Calculated properties

Compound	Space group	System	experiment	Theory	Remark	Result
interstitial oxygen in amorphous indium gallium zinc oxide (In:Ga:Zn = 5:1:3)	-	at a site where it rests at charge 0 as a peroxide ion, with O bonded to In at 2.15 Å, In at 2.15 Å, Ga at 2.33 Å, and O bonded to Ga at 1.91 Å, In at 2.51 Å	-	HSE	a learned potential made the glass; not checked against measurements, and a related check on crystals missed; one site in one model	ε(0/−2) − E_v 1.53 eV
diamond cubic elemental silicon	-	Al_Si	Si (Fd-3m): defect level above the valence band = 0.0685 eV (single crystal, for Al, acceptor), defect level above the valence band = 67 meV (single crystal, for Al, shallow acceptor)	HSE	may be too deep; not checked against measurements	ε(0/−1) − E_v 0.20 eV; E_c − ε(0/−1) 0.94 eV
isolated Sn adatom on an unsupported 1T-SnS2 monolayer	-	-	-	rev-vdW-DF2	such values missed their lab check	ε(+2/+1) − E_v 0.35 eV; E_c − ε(+2/+1) 1.14 eV; ε(+2/+1) − E_vac -6.60 eV
As_In point defect in suspended monolayer InSe	-	-	-	dielectric-dependent range-separated hybrid r²SCAN	such values missed their lab check	ε(+2/+1) − E_v 0.57 eV; E_c − ε(+2/+1) 2.61 eV; ε(+2/+1) − E_vac -6.38 eV; ε(+1/0) − E_v 1.14 eV; E_c − ε(+1/0) 2.04 eV; ε(+1/0) − E_vac -5.81 eV
wurtzite aluminium nitride	-	P_N	-	G₀W₀@r²SCAN + r²SCAN relaxation energies	the host's gap may be too narrow; not converged with the cell's size; not checked against measurements	ε(+1/0) − E_v 1.14 eV
Si_Ga point defect in suspended monolayer GaSe	-	-	-	r²SCAN+rVV10 + spin-orbit coupling	one charge is never the lowest in HSE06 (negative U); such values missed their lab check	ε(+1/0) − E_v 1.85 eV; E_c − ε(+1/0) 0.72 eV; ε(+1/0) − E_vac -4.21 eV; ε(0/−1) − E_v 1.93 eV; E_c − ε(0/−1) 0.64 eV; ε(0/-1) − E_vac -4.13 eV
trigonal LN	-	N_i	-	G₀W₀@r²SCAN + r²SCAN relaxation energies	a lower state may be missing; the host's gap is unsure; not converged with the cell's size; not checked against measurements	ε(0/−1) − E_v 3.32 eV
CuAu-ordered GaAlAs2	P-4m2	Cl on As's site, an ordered alloy	-	DD-RSH-CAM	a less sure level	ε(+2/0) − E_v 1.27 eV; E_c − ε(+2/0) 0.76 eV
4H-carborundum	P63mc, #186	Mn_Si, quasi-cubic Si site, spin moment 3 μB in charge state 0 and 4 μB in charge state -1	-	HSE	-	ε(0/−1) − E_v 1.51 eV; E_c − ε(0/−1) 1.63 eV
α-aluminium oxide	R-3c, #167	C_Al-O_i pair, lowest formation energy configuration for each q	-	DD-r²SCAN	not checked against measurements	ε(+1/−1) − E_v 4.04 eV; dε(+1/-1)/dP, referenced to the VBM 17 meV/GPa; rate of change with pressure of E_C − E_T for the (+1/-1) level 33 meV/GPa
cubic scandium(III) oxide	-	P_i	-	HSE	a lower state may be missing; the host's gap may be too narrow; this method missed its lab check	ε(+3/+1) − E_v 3.57 eV; E_c − ε(+3/+1) 2.14 eV; ε(+1/−1) − E_v 3.94 eV; E_c − ε(+1/−1) 1.78 eV
hexagonal cadmium(II) sulfide	-	N_S	-	r²SCAN+rVV10 with HSE06 band edges	this method missed its lab check	ε(0/−1) − E_v 0.64 eV; E_c − ε(0/−1) 1.59 eV